{"formula": "In1 N1 Y3", "sg": "P63/mmc", "xc": "DFT-r2SCAN", "magnetic moment at the Y site [μ_B]": 0.10, "magnetic moment at the In site [μ_B]": -0.06}
{"formula": "Cr1 Fe5 O24 P6", "sg": "R3", "xc": "r²SCAN+U", "magnetic moment at the Cr site [μ_B]": -2.35}
{"formula": "Ag3 Br2 Cl6 Re1", "sg": "C2/m", "xc": "r²SCAN+rVV10", "magnetic moment at the Re site [μ_B]": 1.47, "magnetic moment at the Br site [μ_B]": -0.06}
{"formula": "Co1 F6 Fe1", "sg": "P-1", "xc": "r²SCAN+U", "magnetic moment at the Co site [μ_B]": -3.14, "magnetic moment at the Fe site [μ_B]": 4.06}